Computed values

Within HSE06 hybrid DFT, the (11-20) surface plane of cesium nickel iodide (CsNiI3) in P6_3/mmc (half a layer of CsNiI termination above I, from the bulk band edges) is found to have a conduction band minimum below the vacuum level of 3.04 eV.
Within HSE06 hybrid DFT, the (110) surface of Cs3MgH5 in I4/mcm (ending in Cs2H2 over Cs, from the bulk band edges) is found to have a conduction band minimum below the vacuum level of 0.51 eV.
The (001) surface plane of pre-perovskite lead(II) titanate (half a layer of PbTiO3 termination above PbTiO3, from the bulk band edges) was studied in HSE06 hybrid DFT, where its conduction band minimum below the vacuum level equals 2.85 eV.
The (001) surface of ZnInGaO4 in Cmcm (ending in half a plane of InO2 over ZnGaO2, from the bulk band edges) was studied in HSE06 hybrid DFT, where its conduction band minimum below the vacuum level equals 4.11 eV.
Within r²SCAN+rVV10, the (0001) surface of PtS2 in R-3m (ending in S over Pt, from the bulk band edges) is found to have a conduction band minimum below the vacuum level of 4.90 eV.
Within r2SCAN meta-GGA, the (110) surface of stannite CuZn2GaSe4 in I-42m (ending in Zn2Se2 over CuGaSe2, from the bulk band edges) is found to have a conduction band minimum below the vacuum level of 4.32 eV.
Within r2SCAN meta-GGA, the (100) surface plane of strontium titanium iridium oxide (Sr4Ti3IrO12) in P4/m (2 O termination above Sr2TiIrO2, from the bulk band edges) is found to have a conduction band minimum below the vacuum level of 4.93 eV.
The (101) surface plane of BeCdSi2As4 in I-4 (As termination above Be, from the bulk band edges) was studied in r2SCAN meta-GGA, where its conduction band minimum below the vacuum level equals 3.80 eV.
The (10-17) surface plane of ordered Sr0.5Ca0.5Se in R-3m (half a layer of Ca termination above Se, from the bulk band edges) was studied in HSE06 hybrid DFT, where its conduction band minimum below the vacuum level equals 1.93 eV.
The (001) surface of Cu2In2Se3S in C2 (ending in Se over In, from the bulk band edges) was studied in r2SCAN meta-GGA, where its conduction band minimum below the vacuum level equals 4.99 eV.
Within HSE06 hybrid DFT, the (10-17) surface plane of bismuth tin telluride (Bi2SnTe4) in R-3m (half a layer of Bi2SnTe2 termination above Te, from the bulk band edges) is found to have a conduction band minimum below the vacuum level of 4.03 eV.
The (101) surface plane of ordered Ba0.5Sr0.5HfO3 in I-42m (half a layer of BaO termination above O, from the bulk band edges) was studied in r2SCAN meta-GGA, where its conduction band minimum below the vacuum level equals 1.71 eV.
Within HSE06 hybrid DFT, the (001) surface of Ag2Al2TeSe3 in C2 (ending in Se over Al, from the bulk band edges) is found to have a conduction band minimum below the vacuum level of 4.08 eV.
The (110) surface plane of ordered BeSn0.5Si0.5As2 in I-4 (BeSnAs2 termination above As, from the bulk band edges) was studied in HSE06 hybrid DFT, where its conduction band minimum below the vacuum level equals 3.94 eV.
The (110) surface plane of Ba2FeGe2O7 in P-42_1m (GeO termination above 2 O, from the bulk band edges) was studied in HSE06 hybrid DFT, where its conduction band minimum below the vacuum level equals 2.37 eV.
Within r2SCAN meta-GGA, the (11-1) surface plane of ordered CuGa0.5Al0.5SeS in C2 (Cu termination above Se, from the bulk band edges) is found to have a conduction band minimum below the vacuum level of 3.94 eV.
Within r2SCAN meta-GGA, the (101) surface plane of ordered Ba0.5Sr0.5TiO3 in P4/mmm (half a layer of SrO termination above TiO2, from the bulk band edges) is found to have a conduction band minimum below the vacuum level of 3.25 eV.
The (20-1) surface plane of ordered CuAlTe1.5Se0.5 in C2 (Te termination above Al, from the bulk band edges) was studied in r²SCAN+rVV10, where its conduction band minimum below the vacuum level equals 3.58 eV.
The (11-20) surface of Zn4InGaO7 in P63/mmc (ending in Zn4InGaO7 over Zn4InGaO7, from the bulk band edges) was studied in r2SCAN meta-GGA, where its conduction band minimum below the vacuum level equals 4.54 eV.
Within r2SCAN meta-GGA, the (100) surface plane of tetragonal potassium acid fluoride (F termination above KH, from the bulk band edges) is found to have a conduction band minimum below the vacuum level of 0.71 eV.
The (110) surface plane of bismuth indium telluride (BiIn2Te4) in P4/nnc (half a layer of Bi termination above Te, from the bulk band edges) was studied in r²SCAN+rVV10, where its conduction band minimum below the vacuum level equals 3.83 eV.
Within r2SCAN meta-GGA, the (110) surface of Ho2Sn2O7 in Fd-3m (ending in half a plane of O over half a plane of HoSn, half a plane of O and HoSnO3, from the bulk band edges) (remark: 4f levels left out) is found to have a conduction band minimum below the vacuum level of 2.91 eV.
The (111) surface plane of strontium tin oxide (Sr3Sn2O7) in Cmcm (half a layer of Sr termination above O, from the bulk band edges) was studied in HSE06 hybrid DFT, where its conduction band minimum below the vacuum level equals 1.29 eV.
Within r2SCAN meta-GGA, the (01-11) surface plane of magnesium niobium oxide (Mg3Nb6O11) in P-3m1 (Nb4O5 termination above Mg, from the bulk band edges) is found to have a conduction band minimum below the vacuum level of 3.06 eV.
The (110) surface of Ge4TeSe3 in Pmn21 (ending in GeSe over Ge, from the bulk band edges) was studied in r²SCAN+rVV10, where its conduction band minimum below the vacuum level equals 3.99 eV.
Within HSE06 hybrid DFT, the (110) surface plane of luzonite-type In0.25Ga0.75N (InGaN2 termination above N, from the bulk band edges) is found to have a conduction band minimum below the vacuum level of 3.73 eV.
Within HSE06 hybrid DFT, the (102) surface plane of ordered Hg0.5Zn0.5Te in I-42d (Te termination above Hg2Zn2Te2, from the bulk band edges) is found to have a conduction band minimum below the vacuum level of 4.39 eV.
Within r2SCAN meta-GGA, the (010) surface plane of ordered Mg0.875Cd0.0625Zn0.0625O in Pmmm (Mg4O4 termination above Mg3ZnO4, from the bulk band edges) is found to have a conduction band minimum below the vacuum level of 0.85 eV.
Within HSE06 hybrid DFT, the (101) surface of NdPS in Pnma (ending in Nd over Nd and S, from the bulk band edges) (remark: 4f levels left out) is found to have a conduction band minimum below the vacuum level of 3.38 eV.
The (10-10) surface plane of lanthanum magnesium zinc phosphide (LaMg2ZnP3) in P6_3/mmc (Mg2P (out of Mg2ZnP3) termination above ZnP2 (out of Mg2ZnP3) and 2 La, from the bulk band edges) was studied in r2SCAN meta-GGA, where its conduction band minimum below the vacuum level equals 3.75 eV.
Within HSE06 hybrid DFT, the (001) surface of Ba8Al10O5(BO3)12 in P-1 (ending in 2 Ba over O6B, from the bulk band edges) is found to have a conduction band minimum below the vacuum level of -0.70 eV.
The (110) surface of CaMgB14 in Imma (ending in half a plane of Mg over 2 B, from the bulk band edges) was studied in HSE06 hybrid DFT, where its conduction band minimum below the vacuum level equals 3.58 eV.